First-principles data

As5 B2 Ga2 In1 (space group R3m, No. 160) was studied in SOGGA, where its theoretical electronic gap between occupied and empty levels equals 0.000 eV.
An Y-on-Ca substitution (YCa) in davemaoite (monocalcium silicate) (space group Pm$\bar{3}$m, No. 221) (doped with 12.5% yttrium) was studied in HSE, where its theoretical electronic gap between occupied and empty levels equals 0.000 eV.
A sheet of NbS3-I (space group P-1) (1 layer) was studied in HSE06+D3, where its electron affinity (EA) equals 4.09 eV.
Within HSE06+SOC, Al1 Mn1 Si1 (space group I4mm, No. 107) is found to have a theoretical minimum direct energy gap of 2.311 eV.